First-principles data

Crystal & Case & Method & Remark & Result \\
\hline
rutile SnO$_{2}$(110), hydroxylated with 4.7 terminal OH/nm² and 4.7 bridging OH/nm² & reaction O-H* + SnMe(NMe2)3 → O-Sn(NMe2)3* + CH4 (first ligand exchange), 1.29 nm² cell & HSE06-D3(BJ)//r2SCAN+rVV10 & r2SCAN+rVV10 missed its lab check on barriers; a barrierless path may exist; a lower path may exist; sensitive to the slab's thickness & energy of the transition state above the separated reactants 0.38 eV \\
non-crystalline silicon oxycarbide containing 9 atom % C but no H (simulation cell Si$_{42}$C$_{10}$O$_{64}$) & reaction Si-C + HCl → Si-Cl + H-C of one molecule with one Si-C bond, at one 1.89 Å bond picked as typical, with the attacked Si bonded to 2 O and 2 C, and the leaving C to 4 Si at angles of 84°, 103° and 112° to the bond & PBE0-D3(BJ) on r2SCAN+rVV10 geometries & barely checked against measurements; the glass is a bond-switching model; other bonds change too; probably about 0.2 eV too low, to judge by coupled cluster on molecules & E$_{TS}$ (vs. free gas + empty glass) 4.20 eV; transition-state energy above the molecule's lowest state beside the bond 2.70 eV \\
Zr$_{2}$Al$_{2}$O$_{7}$ glass & reaction Al-O + H2 → Al-H + H-O of one molecule with one Al-O bond, at one 1.83 Å bond picked as typical, with the attacked Al bonded to 5 O, and the leaving O to 2 Al and 1 Zr at angles of 105° and 152° to the bond & PBE0-D3(BJ) on r2SCAN+rVV10 geometries & barely checked against measurements; a learned potential made the glass; other bonds change too; probably about 0.2 eV too low, to judge by coupled cluster on molecules; the search is unsure in glasses with a metal & E$_{TS}$ (vs. free gas + empty glass) 2.04 eV; transition-state energy above the molecule's lowest state beside the bond 1.52 eV \\
FSG (SiOF) with 7 at.% F (modeled as Si$_{36}$F$_{8}$O$_{68}$) & reaction Si-O + H2S → Si-SH + H-O of one molecule with one Si-O bond, at one 1.59 Å bond picked as typical, with the attacked Si bonded to 1 F and 3 O, and the leaving O to 2 Si at an angle of 153° to the bond & PBE0-D3(BJ) on r2SCAN+rVV10 geometries & barely checked against measurements; the glass is a bond-switching model; probably about 0.2 eV too low, to judge by coupled cluster on molecules; the attacked bond doesn't fully break & E$_{TS}$ (vs. free gas + empty glass) 2.05 eV; transition-state energy above the molecule's lowest state beside the bond 2.32 eV \\
Ga$_{2}$O$_{3}$ glass & reaction Ga-O + NH3 → Ga-NH2 + H-O of one molecule with one Ga-O bond, lowest found in a search over such bonds & r2SCAN+rVV10 & barely checked against measurements; a learned potential made the glass; probably about 0.2 eV too low, to judge by coupled cluster on molecules; the search is unsure in glasses with a metal; the attacked bond doesn't fully break; includes a lasting rearrangement of the glass & E$_{TS}$ (vs. free gas + empty glass) -0.32 eV \\
WO$_{3}$ glass & reaction W-O + H2O → W-OH + H-O of one molecule with one W-O bond, at one 1.83 Å bond picked as typical, with the attacked W bonded to 6 O, and the leaving O to 2 W at an angle of 112° to the bond & r2SCAN on r2SCAN+rVV10 geometries & barely checked against measurements; a learned potential made the glass; its cells are open ones, with large voids; probably about 0.2 eV too low, to judge by coupled cluster on molecules; the search is unsure in glasses with a metal; the attacked bond doesn't fully break & E$_{TS}$ (vs. free gas + empty glass) 0.56 eV \\
ZnSnO$_{3}$ glass & reaction Sn-O + H2 → Sn-H + H-O of one molecule with one Sn-O bond, at one 1.96 Å bond picked for a low transition state, with the attacked Sn bonded to 5 O, and the leaving O to 2 Zn and 1 Sn at angles of 104° and 124° to the bond & PBE0-D3(BJ) on r2SCAN+rVV10 geometries & barely checked against measurements; a learned potential made the glass; probably about 0.2 eV too low, to judge by coupled cluster on molecules; the search is unsure in glasses with a metal; reducing the cations instead may be far more favourable; the attacked bond doesn't fully break; the energy may include a settling of the glass; a higher saddle may lie on the way & E$_{TS}$ (vs. free gas + empty glass) 1.24 eV \\
amorphous GeS2 & reaction Ge-S + HBr → Ge-Br + H-S of one molecule with one Ge-S bond, at one 2.27 Å bond picked as typical, with the attacked Ge bonded to 4 S, and the leaving S to 2 Ge at an angle of 82° to the bond & r2SCAN on r2SCAN+rVV10 geometries & barely checked against measurements; a learned potential made the glass; probably about 0.2 eV too low, to judge by coupled cluster on molecules & E$_{TS}$ (vs. free gas + empty glass) 1.06 eV; transition-state energy above the molecule's lowest state beside the bond 1.09 eV \\
borosilicate glass (BSG) with 4 B atoms per 15 Si atoms (Si$_{30}$B$_{8}$O$_{72}$ cell) & reaction Si-O + NH3 → Si-NH2 + H-O of one molecule with one Si-O bond, lowest found in a search over such bonds & PBE0-D3(BJ) on r2SCAN+rVV10 geometries & barely checked against measurements; the glass is a bond-switching model; probably about 0.2 eV too low, to judge by coupled cluster on molecules & E$_{TS}$ (vs. free gas + empty glass) 0.30 eV \\
amorphous SiO_x network with stoichiometry x = 1.75 (represented by Si$_{40}$O$_{70}$) & reaction Si-Si + NH3 → Si-NH2 + H-Si of one molecule with one Si-Si bond, at one 2.3 Å bond picked for a low product, with the attacked Si bonded to 3 O and 1 Si, and the leaving Si to 3 O and 1 Si at angles of 110°, 110° and 111° to the bond & PBE0-D3(BJ) on r2SCAN+rVV10 geometries & barely checked against measurements; the glass is a bond-switching model; other bonds change too; probably about 0.2 eV too low, to judge by coupled cluster on molecules & E$_{TS}$ (vs. free gas + empty glass) 2.34 eV; transition-state energy above the molecule's lowest state beside the bond 2.43 eV \\
Ge(100)-(2×1), with one H on each dimer atom & etch step (*Ge)2(*GeH)GeCl + Cl(g) → (*Ge)2GeCl2 + *GeH• (Cl• breaking the Ge-Ge dimer bond), 1.28 nm² cell & HSE06-D3(BJ)//r2SCAN+rVV10 & this method missed its lab check on barriers; a barrierless path may exist; a lower path may exist; its electronic state is in doubt; semilocal DFT tends to lower or remove radicals' barriers; the etchant has already bound at the start; the saddle may be that of another motion; without the halogen atom's spin-orbit coupling & ΔE$_{TS}$ (relative to the separated reactants) -1.19 eV \\
La$_{2}$O$_{3}$ glass & reaction La-O + H2 → La-H + H-O of one molecule with one La-O bond, lowest found in a search over such bonds & r2SCAN on r2SCAN+rVV10 geometries & barely checked against measurements; a learned potential made the glass; probably about 0.2 eV too low, to judge by coupled cluster on molecules; the search is unsure in glasses with a metal; not counting bonds whose product is barely a minimum; the attacked bond doesn't fully break & E$_{TS}$ (vs. free gas + empty glass) 0.23 eV \\
TeO$_{2}$ glass & reaction Te-O + H2O → Te-OH + H-O of one molecule with one Te-O bond, mean over 3 typical bonds & rev-vdW-DF2 on r2SCAN+rVV10 geometries & barely checked against measurements; a learned potential made the glass; probably about 0.2 eV too low, to judge by coupled cluster on molecules; many such bonds gave no path; at some sites the attacked bond doesn't fully break & E$_{TS}$ (vs. free gas + empty glass) 1.12 eV; transition-state energy above the molecule's lowest state beside the bond 1.15 eV \\
GeSe$_{2}$ glass & reaction Ge-Se + HCl → Ge-Cl + H-Se of one molecule with one Ge-Se bond, at one 2.35 Å bond picked as typical, with the attacked Ge bonded to 4 Se, and the leaving Se to 2 Ge at an angle of 107° to the bond & r2SCAN on r2SCAN+rVV10 geometries & barely checked against measurements; a learned potential made the glass; probably about 0.2 eV too low, to judge by coupled cluster on molecules; the highest of 2 saddles & E$_{TS}$ (vs. free gas + empty glass) 1.41 eV; transition-state energy above the molecule's lowest state beside the bond 0.84 eV \\
β-Si3N4(0001) with 6.0 F and 6.0 NH per nm² & etch step (*N)2SiF2 + Cl(g) → (*N)SiClF2 + *N• (Cl• breaking the Si-N back bond, from the Si side; once the site has reacted with 1 HF; the site also has a dative bond to *NH2), 1.50 nm² cell & HSE06-D3(BJ)//r2SCAN+rVV10 & this method missed its lab check on barriers; any barrier to the etchant's arrival is left out; semilocal DFT tends to lower or remove radicals' barriers; the saddle covers only a later part of the step; the saddle may be that of another motion; without the halogen atom's spin-orbit coupling & ΔE$_{TS}$ (relative to the separated reactants) 0.03 eV \\
a-SiO$_{2}$ with a low mass density & reaction Si-O + HCl → Si-Cl + H-O of one molecule with one Si-O bond, at one 1.62 Å bond picked as typical, with the attacked Si bonded to 4 O, and the leaving O to 2 Si at an angle of 129° to the bond & PBE0-D3(BJ) on r2SCAN+rVV10 geometries & barely checked against measurements; the glass is a bond-switching model; probably about 0.2 eV too low, to judge by coupled cluster on molecules & E$_{TS}$ (vs. free gas + empty glass) 1.59 eV; transition-state energy above the molecule's lowest state beside the bond 1.86 eV \\